r2SCAN+rVV10 predicts that polar orthorhombic Hf$_{0.5}$Zr$_{0.5}$O$_{2}$ (space group 29) with cation-site Gd at 6.25% and compensating O vacancies on 1.56% of the O sublattice ((001) film at +1% biaxial strain, one quasi-random Hf15Zr15Gd2O63 cell, single domain, axis 1 the long one and 3 along the polarization as counted from fluorite) (remark: not checked against measurements) has an elastic stiffness coefficient c44 (Voigt notation) of 84 GPa, an elastic stiffness coefficient c55 (Voigt notation) of 75 GPa and an elastic stiffness coefficient c66 (Voigt notation) of 108 GPa. r2SCAN+rVV10 predicts that the etch step (*Si)3Si(CH3) + H2O(g) → (*Si)2Si(CH3)(OH) + *SiH (H2O breaking the Si-Si back bond) on Si(111) surface with each topmost Si atom capped by a single CH$_{3}$ (1.15 nm² cell) has an interatomic distance between the newly bonded Si and O atoms in the product of 1.69 Å and an interatomic distance between the newly bonded Si and H atoms in the product of 1.50 Å. r2SCAN+rVV10 predicts that NH$_{3}$/α-quartz SiO$_{2}$(0001) (9.7 F nm⁻²) (coverage 0.70 per nm², intact) has a shortest bond length between an N atom of the adsorbate and an Si atom of the surface of 2.04 Å, a shortest N-H···F hydrogen bond length, from adsorbate H to acceptor F of 2.10 Å and a largest change in d(N–H) from the free to the adsorbed molecule of 0.005 Å. RPBE//r2SCAN+rVV10 gives the etch step (*Ge)GeF3 + HF(g) → *GeH + GeF4(g) (HF breaking the last Ge-Ge back bond; once the site has reacted with 2 F2) on fluorine-passivated Ge(100)-2×1 surface with one fluorine atom on each dimer atom (1.28 nm² cell) (remark: not checked against measurements) an energy of adsorption before reaction (negative = favourable) of -0.16 eV. LAK on r2SCAN geometries predicts that an O atom (bonded to 3 Zn at 1.84 to 1.91 Å) in amorphous Ga-Zn mixed oxide with a molar Ga-to-Zn ratio of 1:1 (defect-free, quenched sample 2) (remark: such values missed their lab check; a learned potential made the glass) has a nuclear quadrupole coupling constant C_Q of ¹⁷O of 4.67 MHz. LAK on r2SCAN geometries predicts that a Zn atom (neighbours O at 1.93, 1.95, 1.98 and 2.16 Å; H at 1.85 Å; nearest metal Zn at 2.77 Å; 1.85 Å from the defect) at interstitial H (charge 0; as H on metal; nearest metals Zn at 1.9 Å, Zn at 1.9 Å, Zn at 2.8 Å, Ga at 2.9 Å and Ga at 3.4 Å) in amorphous Ga-Zn mixed oxide with a molar Ga-to-Zn ratio of 1:2 (remark: a learned potential made the glass; the structure isn't a minimum in HSE06; the isotropic part lacks core polarization; this form is never the stable one in HSE06) has an isotropic value of the ⁶⁷Zn hyperfine A tensor of -49.2 MHz, a ⁶⁷Zn hyperfine tensor eigenvalue closest to zero of -35.8 MHz, a principal value of A(⁶⁷Zn) with the second-largest magnitude of -48.5 MHz and a ⁶⁷Zn hyperfine tensor eigenvalue of greatest magnitude of -63.2 MHz. r2SCAN+rVV10//rev-vdW-DF2 predicts that CH$_{2}$CHCHCH$_{2}$(ads) on Ru(10-15) (1.35 nm² cell) has a coverage-averaged adsorption energy at 0.7/nm², per adsorbate, negative when stable of -3.57 eV, a coverage-averaged adsorption energy at 1.5/nm², per adsorbate, negative when stable of -3.38 eV, a coverage-averaged adsorption energy at 2.2/nm², per adsorbate, negative when stable of -3.06 eV, a coverage-averaged adsorption energy at 3.0/nm², per adsorbate, negative when stable of -2.81 eV, a coverage-averaged adsorption energy at 3.7/nm², per adsorbate, negative when stable of -2.50 eV and a coverage-averaged adsorption energy at 4.4/nm², per adsorbate, negative when stable of -2.06 eV. r2SCAN meta-GGA predicts that Ni$_{\mathrm{Si}}$ in TiSi$_{2}$ (titanium disilicide) [Fddd] has a partial charge on nickel from Bader analysis of -0.55 e, a Ni magnetic moment of 0.0 μ_B, a relaxation volume of 1.0 Å^3, a minimum Ni-Si distance of 2.43 Å and a minimum Ni-Ti distance of 2.60 Å.